DFT results

formula	space group	case	method	remark	maximum of the electron velocity–field curve at 600 K [10⁷ cm/s]	electric field to reach 90% of the maximum electron drift velocity at 600 K [kV/cm]	electron peak-velocity field at 600 K [kV/cm]	percentage fall in electron velocity from its maximum on doubling the field at 600 K [%]	v_drift (electrons, F = 100 kV/cm, T = 600 K) [10⁷ cm/s]	average energy per electron at 600 K in an electric field of 100 kV/cm [eV]
CuMg₂InS₄	#121	bands: hse06, direction: fastest, kelvin: 600, field: 100, length: 50, screening: 0.0239	ensemble Monte Carlo (on r²SCAN's valleys corrected by HSE06, with an input set by hand)	with an input chosen by hand	1.04	36	52	24	0.81	0.506